Within r2SCAN meta-GGA, the (301) surface of Co8Ge [I4/mmm] (ending in Co8Ge over Co8Ge) is found to have a mean in-plane tensile surface stress of 3.4 N/m.
As on Ge's site next to N on O's site in rutile GeO2 [P42/mnm] was studied in HSE06 hybrid DFT (remark: As_Ge–N_O(+6) may not be converged; the host may rearrange around As_Ge–N_O(+6); N_O(+5) can rearrange into a lower defect; N_O(+5) may not be converged; the host may rearrange around N_O(+5)), where its E_b for Fermi level at the valence band maximum (positive means attraction) equals -0.76 eV.